{"formula": "Sc2Te3", "sg": "Fddd", "case": "Sm on Sc's site, site 16g at 0.12 0.12 0.37, in the growth that favours it most", "xc": "r²SCAN+rVV10 with HSE06 band edges", "formation energy with Fermi level in mid gap [eV]": 0.31}
{"formula": "ZnSc₂S₄", "sg": "Fd3̄m, cubic", "case": "Sᵢ defect, under the most favorable growth conditions for the defect", "xc": "r²SCAN with HSE06 band edges", "formation energy with Fermi level in mid gap [eV]": 1.87}
{"formula": "YCuSe₂", "sg": "P2/m, monoclinic", "case": "V_Se defect, Wyckoff position 2n (0.26, 0.5, 0.17), chemical-potential limit that minimizes the defect formation energy", "xc": "r²SCAN with HSE06 band edges", "formation energy with Fermi level in mid gap [eV]": 3.38}
{"formula": "ordered CuIn₀.₅Al₀.₅Se₂", "sg": "I4̄, tetragonal", "case": "Al_In defect, under the most favorable growth conditions for the defect", "xc": "r²SCAN with HSE06 band edges", "formation energy with Fermi level in mid gap [eV]": 0.04}